Calculated properties

1. hydroxylated (0001) surface of α-Al2O3 at a bridging OH coverage of 15.3 nm⁻², band of the C-H stretch of CH2 bonded to two C (the lower in wavenumber of 2 such; one mode per cell) at the reacting site after the step Ru(chd)(CO)3 → Ru(chd)(CO)2* + CO (chd = 1,3-cyclohexadiene), 1.4 nm² cell: DFT-PBEsol (remark: not checked against measurements; the product may have lower forms) infrared intensity (per cell, field normal to the surface) 2.3 km/mol
2. β-Si3N4, Rh interstitial (Rh(i)), charge 0, spin 1/2, about C1 symmetry, nucleus: Rh with 4 N at 2.38 to 2.58 Å and 2 Si at 2.52 to 2.72 Å, part of the defect and with the most spin: hybrid DFT (HSE06) net spin on the atom (in its Voronoi cell) 0.881 electrons, net s spin on the atom (in its PAW sphere) -0.001 electrons, net p spin on the atom (in its PAW sphere) 0.001 electrons, net d spin on the atom (in its PAW sphere) 0.846 electrons
3. bixbyite In2O3, O self-interstitial adjacent to In-site Mo (O(i)–Mo(In)), charge +1, on the In site with 6 O at 2.13 to 2.23 Å, atom: Mo with 7 O at 1.80 to 2.41 Å, part of the defect: PBEsol ΔSCF on r2SCAN geometries (remark: such values missed their lab check, which had only other elements; less sure, as charge may have moved towards the hole) core-level Mo 3d binding-energy shift (relative to Mo on In's site at charge +3) -0.76 eV
4. zinc-blende GaAs in F-43m, cubic, Ga-site Si adjacent to As-site N (SiGa–NAs), charge -1, Cs symmetry, local vibrational mode: the 2nd highest of 5: PBEsol at r2SCAN's lattice harmonic wavenumber (64-site cell, one k-point) 542 cm-1
5. wurtzite AlN in P63mc, Mg on Al's site next to interstitial H, net spin 1 μB at charge -1 and 0 μB at charge -2: DFT (r2SCAN) (remark: one charge is never the lowest (negative U); the pair isn't bound at some charges) mass-weighted displacement ΔQ between the charge states (-1/-2) 1.46 amu^½ Å, largest displacement of an atom between the charge states (-1/-2) 0.29 Å
6. amorphous InGaZnO_x (In/Ga/Zn molar ratio 2/3/1), O atom (bonded to 1 In and 2 Ga at 1.84 to 2.11 Å) (the lower in coupling of 2 such), defect-free, quenched sample 6: HSE06 on r2SCAN geometries (remark: such values missed their lab check; a learned potential made the glass) quadrupole coupling C_Q of ¹⁷O 4.44 MHz
7. the gas-phase protolysis PtF6 + CH3OH → Pt(CH3O)F5 + HF: PW6B95-D3(BJ)//ωB97X-D3(BJ) (remark: the same calculation in ωB97M-V missed its lab check on transition metals' reaction enthalpies; a species has a lower, rearranged form; strong spin-orbit coupling is left out) reaction enthalpy at 298 K -152.0 kJ/mol
8. Ba+Mo co-substituted ZrO2 with the tetragonal P42/nmc structure (cation-site fractions: 3.12% Ba, 3.12% Mo), stress-free, one quasi-random Zr30BaMoO64 cell: DFT (r2SCAN) (remark: not checked against measurements) mean optical permittivity 5.07
9. (0001) surface of ruthenium with every fcc hollow occupied by one hydrogen atom, C atom (in a molecule with no bond to the surface; bonded to H and 2 C; one of 5 alike) of intact adsorbed aniline, coverage 0.99 per nm²: r2SCAN ΔSCF on r2SCAN+rVV10 geometries (remark: its lab check passed, but had no case like this) core-level C 1s binding energy (from the Fermi level, calibrated to one measured line) 283.83 eV
10. α-quartz SiO2 in P3221, C on O's site next to interstitial Cu, charge +2, spin 1/2, about C1 symmetry, nucleus: O with 2 Si at 1.60 to 1.61 Å, 2.67 Å from the atom with the most spin: hybrid DFT (HSE06) (remark: may be spin-contaminated) principal ¹⁷O hyperfine value (smallest in size) -16.8 MHz, principal ¹⁷O hyperfine value (middle in size) -18.5 MHz, principal ¹⁷O hyperfine value (largest in size) -32.9 MHz, core-polarization part of the isotropic ¹⁷O hyperfine coupling 4.29 MHz
11. the reaction SiH2I2* → SiH2I* + I* on Si-terminated C54-TiSi2(111) precovered with 8.8 Si per nm², 1.36 nm² cell: rev-vdW-DF2 (remark: this method missed its lab check on clean surfaces' barriers) activation barrier from the adsorbed reactant 0.40 eV, reverse activation barrier from the separately adsorbed products 1.05 eV, energy of the transition state relative to the gas-phase reactant -0.16 eV
12. ferroelectric orthorhombic (Pca2_1) Hf0.5Zr0.5O2(111) sandwiched between short-circuited Rh(111) electrodes, 6 cation planes thick, ordered alloy, fcc Rh strained to fit the film, abrupt single-domain model, polarization counted from cubic fluorite, with 1/2 O removed for each outermost cation at its top interface, polarized away from the top interface, at the interface that the polarization points toward: r2SCAN+rVV10 (remark: not checked against measurements) distance from the film's outermost cations to the electrode's first plane 2.72 Å, buckling of the electrode's first plane 0.19 Å, Bader charge of the nearer half of the electrode -1.20 e/nm², mean Bader charge of the film's outermost O -1.25 e, greatest height of the film's O beyond its outermost cations 0.76 Å
13. rutile SnO2 in P4_2/mnm, tetragonal, Sn-site Co (CoSn), charge +1, spin 1, about C2v symmetry, nucleus: Sn with 6 O at 2.04 to 2.13 Å, 3.58 Å from the atom with the most spin, mean of 2 alike: hybrid DFT (HSE06) (remark: the ground state is unsure; the isotropic part lacks core polarization) principal ¹¹⁹Sn hyperfine value (smallest in size) -6.46 MHz, principal ¹¹⁹Sn hyperfine value (middle in size) -8.15 MHz, principal ¹¹⁹Sn hyperfine value (largest in size) -8.77 MHz
14. the reaction Al(C2H5)3Cl* + Cu* → Al(C2H5)2Cl* + Cu(C2H5)* on Al/Cu-terminated θ-CuAl2(101): rev-vdW-DF2 (remark: this method puts whole depositions too far uphill) reaction energy (each species adsorbed separately) -0.54 eV
15. a-Ga-Zn-O (cation ratio Ga:Zn = 1:1), O atom (bonded to 2 Ga and 1 Zn at 1.83 to 1.93 Å), defect-free, quenched sample 5: HSE06 on r2SCAN geometries (remark: such values missed their lab check; a learned potential made the glass) quadrupole coupling C_Q of ¹⁷O 5.70 MHz
16. WBr5 + CH3CH2OH → W(CH3CH2O)Br4 + HBr (gas-phase protonolysis): ωB97X-D3(BJ) W-Br distance (reacting bond in the first reactant) 2.39 Å, W-Br Mayer bond order (reacting bond in the first reactant) 1.20, Hirshfeld charge on the W in the first reactant 0.39 e, H-O distance (reacting bond in the second reactant) 0.96 Å, H-O Mayer bond order (reacting bond in the second reactant) 0.98
17. reconstructed hydroxylated tetragonal SrTiO3(001) with SrO termination, μ2-OH bridging two Sr plus lattice OH, after adsorption of 5.0 HCl/nm², removal of one surface atom as SrCl2(g), 1.21 nm² cell: RPBE//r2SCAN+rVV10 (remark: not checked against measurements; a rebuilt layer, which a real surface needn't reach; an upper bound) removal energy (at the easiest site found, with any ligands taken from the surface) 2.54 eV
18. beta-Ga2O3 in C2/m, Fe on Ga's site next to interstitial H, charge 0, spin 2, on the Ga site with 6 O at a mean 2.00 Å, about C1 symmetry, nucleus: O with 2 Ga at 1.81 to 1.82 Å and 1 Fe at 1.99 Å, 1.99 Å from the atom with the most spin: r2SCAN on HSE06 geometries (remark: in a test radical the isotropic part was over 25% off the all-electron value) isotropic ¹⁷O hyperfine coupling a -15.5 MHz, axial ¹⁷O hyperfine coupling b (A∥ = a + 2b) -1.10 MHz
19. a-Ga-Zn-O (cation ratio Ga:Zn = 1:2), O atom (neighbours Ga at 1.77 Å (which has 3 O), Zn at 1.98 Å (4 O), Zn at 2.04 Å (4 O); 3.35 Å from the defect) at an O vacancy (charge +2; the missing O was bonded to 1 Ga and 2 Zn; nearest metals Zn at 1.7 Å, Ga at 2.6 Å, Zn at 3.1 Å, Zn at 3.2 Å and Ga at 3.3 Å): LAK on r2SCAN geometries (remark: such values missed their lab check; a learned potential made the glass) quadrupole coupling C_Q of ¹⁷O 5.56 MHz, field-gradient asymmetry η 0.29
20. initially bare monoclinic HfO2 (-111) surface at a HBr coverage of 10.7 nm⁻², reaction HBr(g) → HBr(surface, split or whole), 1.31 nm² cell: rev-vdW-DF2//r2SCAN+rVV10 (remark: not checked against measurements; a rebuilt layer, which a real surface needn't reach) mean reaction energy (from 6.9 per nm² up to this coverage) -0.26 eV
21. wurtzite GaN, Ga-site Na (NaGa), charge +1, 3 unpaired electrons, no free-carrier scattering, 1e20 defects/cm³, 300 K, relaxation-time approximation: HSE06 (partly with r2SCAN force constants) + T-matrix and Boltzmann transport (remark: the same calculation in r2SCAN missed its lab check on dopants that give free carriers; the defect's scattering is probably a little low; leaves out scattering by the defect's spin or reorientation; the change in the bonds probably reaches beyond the atoms calculated; from a small supercell, whose images affect the defect strongly) phonon frequency (below which 50% of the heat is carried) 1.8 THz, phonon mean free path (below which 50% of the heat is carried) 690 nm
22. a-Ga-Zn-O (cation ratio Ga:Zn = 5:1), O atom (bonded to 2 Ga and 1 Zn; 3.84 Å from the defect) at interstitial H (charge +1; as a hydroxyl; nearest metals Ga at 2.4 Å, Ga at 2.4 Å, Ga at 2.8 Å, Zn at 2.9 Å and Ga at 3.0 Å): LAK on r2SCAN geometries (remark: such values missed their lab check; a learned potential made the glass) quadrupole coupling C_Q of ¹⁷O 4.84 MHz
23. initially bare ZrN(100) after substitution of 9.5 N/nm² by O, removal of one surface atom as ZrO2(g), 0.84 nm² cell: rev-vdW-DF2//r2SCAN+rVV10 (remark: not checked against measurements; an upper bound) removal energy (at the easiest site found, with any ligands taken from the surface) 8.78 eV
24. SiH3N(CH3)2 adsorbed on Si-terminated tetragonal MoSi2(112) precovered with 8.1 CO per nm², 1.24 nm² cell: optB88-vdW//rev-vdW-DF2 (remark: the same calculation in rev-vdW-DF2 missed its lab check on clean surfaces; the surface itself rearranges; the layer rearranges into a lower form than its reference; the layer has a lower arrangement that the search missed; may include a further rebuilding of the surface) adsorption energy (negative if bound) -0.56 eV
25. (110) surface of ZnF2, reaction Zn* + 2 F* + N2H4(g) → Zn vacancy + ZnF2(N2H4)(g) at a top Zn atom (originally bonded to 5 F), 1.65 nm² cell: RPBE//r2SCAN+rVV10 (remark: not checked against measurements) overall reaction energy per atom removed 1.13 eV
26. Si-doped cubic BN (F-43m) with 1.56% of the N sites substituted (1.3×10²¹ cm⁻³), periodic array of neutral dopants, at the undoped r2SCAN lattice, site symmetry 3m, no spin-orbit coupling: HSE06 on r2SCAN geometries (remark: not checked against measurements; another form is close in energy, and other methods may prefer it; one dopant per cell can't show mixed charge states) number of free carriers per dopant in the host's bands 0.00
27. a shorted capacitor of monoclinic (P21/c) Hf0.5Zr0.5O2 (001) between Ni(001) electrodes, 8 cation planes thick, ordered alloy, clamped to the polar phase's lattice, twofold axis a along the polar phase's long axis, fcc Ni strained to fit the film, abrupt single-domain model: RPBE on r2SCAN+rVV10 geometries (remark: not checked against measurements) energy relative to the same capacitor with a polar film -114 meV per formula unit, part of the energy relative to the polar capacitor that comes from the two interfaces and the field -0.39 J/m²
28. NaCl-type GaN with 25% Mg and 25% Sn substitution on the cation sublattice, stress-free, one quasi-random Ga24Mg12Sn12N48 cell: DFT (r2SCAN) (remark: the same calculation in r2SCAN+rVV10 missed its lab check) energy relative to the wurtzite phase 445.4 meV per formula unit
29. Ga1 In1 O4 Zn1 in P2/m, monoclinic, Zn-on-Ga antisite adjacent to In-site W (ZnGa–WIn), Ga and Zn ordered in rows, charge 0, spin 1, on the In site with 6 O at a mean 2.19 Å, about Cs symmetry, nucleus: In with 6 O at 2.14 to 2.24 Å, 3.34 Å from the atom with the most spin, mean of 2 alike: DD-PBE0 on HSE06 geometries (remark: sensitive to the k-mesh; the isotropic part lacks core polarization) isotropic ¹¹⁵In hyperfine coupling a 230 MHz, axial ¹¹⁵In hyperfine coupling b (A∥ = a + 2b) 2.55 MHz
30. initially bare Rh(111), after adsorbing 1.3 O per nm², reaction H2O(g) → O(surface) + H2(g), 0.75 nm² cell: RPBE//r2SCAN+rVV10 (remark: r2SCAN+rVV10 missed its lab check; its electronic state is in doubt; r2SCAN+rVV10's magnetism here may be an artefact) mean reaction energy (from zero up to this coverage) 0.62 eV
31. ordered Ga0.875Al0.125As in F-43m, cubic, As-site Sn (SnAs), an ordered alloy, on the 16e site with 4 Ga neighbours at a mean 2.46 Å: hybrid DFT (HSE06) (remark: this charge state isn't settled) distance from the Sn atom to its nearest neighbour, Ga (charge +1) 2.56 Å, displacement of the Sn atom from the lattice site (charge +1) 0.04 Å
32. zero-bias MIM junction of FE HfO2(001) (Pca2_1) with Mo(110) on both sides, 8 cation planes thick, bcc Mo strained to fit the film, abrupt single-domain model, polarization counted from cubic fluorite, with 1 O removed for each outermost cation at its top interface, at the bottom electrode: LDA on r2SCAN+rVV10 geometries (remark: the same calculation in r2SCAN+rVV10 missed its lab check; includes any change in the interface's bonding) change in the electron barrier on polarization switching (pointing away from the electrode minus toward it) -0.63 eV